Computed values

ωB97M-V//r²SCAN+rVV10 predicts that the reaction GeH3SiH3(g) + H* → GeH3* + SiH4(g) (exchange with a surface group; the molecule's Ge atom gives one of its own H atoms to the leaving group, and takes the surface's) at a surface Ge atom on Ge(110) surface covered with adsorbed hydrogen (surface supercell of 1.36 nm²) (remark: not checked against measurements) has a surface reaction barrier from the adsorbed reactant, E<sub>act</sub> of 1.55 eV, a transition state energy with respect to the isolated reactants of 1.24 eV, a reverse activation barrier measured from the adsorbed final state of 1.83 eV and a max(E<sub>j</sub> − E<sub>i</sub>) over all states i and later states j of the reaction path, including the desorbed state of 1.55 eV.
ωB97M-V//r²SCAN+rVV10 predicts that the reaction O-SbCl2* + H2O → O-SbCl(OH)* + HCl (co-reactant's ligand exchange; following O-H* + SbCl3 → O-SbCl2* + HCl; the grafted Sb is bonded to one O of the surface) on α-cristobalite SiO<sub>2</sub>(101) with single silanols (one OH per surface Si) at 4.9 per nm² (surface supercell of 1.63 nm²) (remark: r2SCAN+rVV10 missed its lab check on barriers; a barrierless path may exist; the products lie above the transition state; the saddle covers only part of the step) has a surface reaction barrier from the adsorbed reactant, E<sub>act</sub> of 0.75 eV, a transition state energy with respect to the isolated reactants of 0.05 eV and a max(E<sub>j</sub> − E<sub>i</sub>) over all states i and later states j of the reaction path, including the desorbed state of 1.15 eV.